[r2SCAN shifted to the HSE06 gap] SrCaSmBiO6 (P-1) (remark: 4f levels left out): direct optical absorption onset E_onset at 1 μm⁻¹ = 4.06 eV, computed E_onset − E_g = 0.42 eV, direct optical absorption onset E_onset at 10 μm⁻¹ = 4.24 eV, direct-transition absorption coefficient α(589 nm) = 0.00 per μm, ideal PCE at 0.5 μm absorber thickness (direct transitions only) = 0.0 %
[r2SCAN shifted to the HSE06 gap] K2Mg2O3 (P21/c): direct optical absorption onset E_onset at 1 μm⁻¹ = 4.91 eV, computed E_onset − E_g = 0.29 eV, direct optical absorption onset E_onset at 10 μm⁻¹ = 5.69 eV, direct-transition absorption coefficient α(589 nm) = 0.00 per μm, ideal PCE at 0.5 μm absorber thickness (direct transitions only) = 0.0 %
[r2SCAN+rVV10 shifted to the HSE06 gap] K2PbGeCl6 (R3): direct optical absorption onset E_onset at 1 μm⁻¹ = 3.71 eV, computed E_onset − E_g = 0.01 eV, direct optical absorption onset E_onset at 10 μm⁻¹ = 4.05 eV, direct-transition absorption coefficient α(589 nm) = 0.00 per μm, ideal PCE at 0.5 μm absorber thickness (direct transitions only) = 0.5 %
[r2SCAN shifted to the HSE06 gap] BaNp2F8 (C2/m): direct optical absorption onset E_onset at 1 μm⁻¹ = 3.92 eV, computed E_onset − E_g = 0.09 eV, direct optical absorption onset E_onset at 10 μm⁻¹ = 5.45 eV, direct-transition absorption coefficient α(589 nm) = 0.00 per μm, ideal PCE at 0.5 μm absorber thickness (direct transitions only) = 0.1 %
[r2SCAN shifted to the HSE06 gap] Mg2ScPaN4 (P2/m): direct optical absorption onset E_onset at 1 μm⁻¹ = 3.23 eV, computed E_onset − E_g = 0.63 eV, direct optical absorption onset E_onset at 10 μm⁻¹ = 3.72 eV, direct-transition absorption coefficient α(589 nm) = 0.00 per μm, ideal PCE at 0.5 μm absorber thickness (direct transitions only) = 2.0 %
[r2SCAN shifted to the HSE06 gap] Li5PS4F2 (Amm2): direct optical absorption onset E_onset at 1 μm⁻¹ = 3.73 eV, computed E_onset − E_g = 0.41 eV, direct optical absorption onset E_onset at 10 μm⁻¹ = 4.66 eV, direct-transition absorption coefficient α(589 nm) = 0.00 per μm, ideal PCE at 0.5 μm absorber thickness (direct transitions only) = 0.6 %
[r2SCAN+U+rVV10 shifted to the HSE06 gap] RbBiMn2Cl8 (P-1): direct optical absorption onset E_onset at 1 μm⁻¹ = 4.09 eV, computed E_onset − E_g = 0.02 eV, direct optical absorption onset E_onset at 10 μm⁻¹ = 4.42 eV, direct-transition absorption coefficient α(589 nm) = 0.00 per μm, ideal PCE at 0.5 μm absorber thickness (direct transitions only) = 0.0 %
[r2SCAN shifted to the HSE06 gap] KPdF5 (C2/c): direct optical absorption onset E_onset at 1 μm⁻¹ = 3.32 eV, computed E_onset − E_g = 0.58 eV, direct optical absorption onset E_onset at 10 μm⁻¹ = 3.38 eV, direct-transition absorption coefficient α(589 nm) = 0.00 per μm, ideal PCE at 0.5 μm absorber thickness (direct transitions only) = 3.2 %
[r2SCAN shifted to the HSE06 gap] silver bismuth tungstate (C2/m): direct optical absorption onset E_onset at 1 μm⁻¹ = 4.05 eV, computed E_onset − E_g = 0.14 eV, direct optical absorption onset E_onset at 10 μm⁻¹ = 4.50 eV, direct-transition absorption coefficient α(589 nm) = 0.00 per μm, ideal PCE at 0.5 μm absorber thickness (direct transitions only) = 0.0 %
[r2SCAN+U shifted to the HSE06 gap] SrCrF6 (C2/m): direct optical absorption onset E_onset at 1 μm⁻¹ = 3.19 eV, computed E_onset − E_g = 0.21 eV, direct optical absorption onset E_onset at 10 μm⁻¹ = 4.86 eV, direct-transition absorption coefficient α(589 nm) = 0.00 per μm, ideal PCE at 0.5 μm absorber thickness (direct transitions only) = 2.1 %
[r2SCAN shifted to the HSE06 gap] BaW2TeO9 (P21): direct optical absorption onset E_onset at 1 μm⁻¹ = 4.77 eV, computed E_onset − E_g = 0.14 eV, direct optical absorption onset E_onset at 10 μm⁻¹ = 4.83 eV, direct-transition absorption coefficient α(589 nm) = 0.00 per μm, ideal PCE at 0.5 μm absorber thickness (direct transitions only) = 0.0 %
[r2SCAN shifted to the HSE06 gap] LaAuO3 (P21/m): direct optical absorption onset E_onset at 1 μm⁻¹ = 3.67 eV, computed E_onset − E_g = 0.33 eV, direct optical absorption onset E_onset at 10 μm⁻¹ = 4.31 eV, direct-transition absorption coefficient α(589 nm) = 0.00 per μm, ideal PCE at 0.5 μm absorber thickness (direct transitions only) = 0.8 %